BiOBr (001)/TlInS2 (0001) stack / r2SCAN+rVV10 with HSE06 band edges / valence band discontinuity ΔE_v (positive if higher in the film): -3.14 eV / conduction band discontinuity ΔE_c (positive if higher in the film): -1.12 eV
SnO2 (100)/Ba2ZrS4 (001) stack / r2SCAN+rVV10 with HSE06 band edges / valence band discontinuity ΔE_v (positive if higher in the film): -1.51 eV / conduction band discontinuity ΔE_c (positive if higher in the film): -0.0168 eV
CdO (100)/MgWO4 (010) stack / r2SCAN+rVV10 with HSE06 band edges / valence band discontinuity ΔE_v (positive if higher in the film): 1.76 eV / conduction band discontinuity ΔE_c (positive if higher in the film): -2.18 eV
BiOCl (001)/Cu2CdSnS4 (001) stack / r2SCAN+rVV10 with HSE06 band edges / valence band discontinuity ΔE_v (positive if higher in the film): -2.78 eV / conduction band discontinuity ΔE_c (positive if higher in the film): -0.491 eV
P2O5 (100)/cubic SrZrO3 (110) stack / r2SCAN+rVV10 with HSE06 band edges / valence band discontinuity ΔE_v (positive if higher in the film): -2.39 eV / conduction band discontinuity ΔE_c (positive if higher in the film): 0.373 eV
P63/mmc BN(0001) on F-43m ErNiSb(110) / r2SCAN+rVV10 with HSE06 band edges (remark: 4f levels left out) / valence band discontinuity ΔE_v (positive if higher in the film): -3.66 eV / conduction band discontinuity ΔE_c (positive if higher in the film): 1.46 eV
MgAl2O4 (110)/BiScO3 (010) stack / r2SCAN+rVV10 with HSE06 band edges / valence band discontinuity ΔE_v (positive if higher in the film): -0.920 eV / conduction band discontinuity ΔE_c (positive if higher in the film): 2.76 eV
P63/mmc BN(0001) on P-6c2 BaTiSi3O9(0001) / r2SCAN+rVV10 with HSE06 band edges / valence band discontinuity ΔE_v (positive if higher in the film): 1.76 eV / conduction band discontinuity ΔE_c (positive if higher in the film): 2.21 eV